First-principles data

| Crystal | Case | Theory | Entropy of the singlet transition state relative to the separated reactants at 298 K and 1 bar [J/(mol K)] | ZPE contribution to ΔH‡ relative to the separated reactants on the singlet surface [kJ/mol] |
|---|---|---|---|---|
| gas-phase reaction of TiF4 with (CH3)2NNH2 to form Ti(CH3N(CH3)NH)F3 by proton transfer and HF elimination | - | ωB97X-D3(BJ) | -172.9 | -3.0 |
| gas-phase reaction Si(CH3)3(N(CH3)2) + SiH3NHSiH3 → Si(CH3)3(N(SiH3)2) + HN(CH3)2 | second reactant: a molecular model of an imide bridge; surface modeled: silicon nitride | ωB97X-D3(BJ) | -223.1 | 15.2 |